| Crystal | Case | Method | Al self-force constant along the softest principal axis [eV/Å²] | on-site IFC of Al (intermediate axis) [eV/Å²] | Al self-force constant along the stiffest principal axis [eV/Å²] |
|---|---|---|---|---|---|
| GaAs (gallium arsenide) | interstitial Al atom, in the q = +1 charge state | DFT-PBEsol | 7.1 | 7.1 | 12.0 |
| 4H-silicon carbide | Al atom occupying a Si lattice site, polytype 4H, h site of the Si sublattice, defect charge -1 | hybrid DFT (HSE06) | 20.1 | 20.7 | 20.7 |
| m-hafnium oxide | Al atom occupying a Hf lattice site, in the q = -1 charge state | hybrid DFT (HSE06) | 10.0 | 11.7 | 16.4 |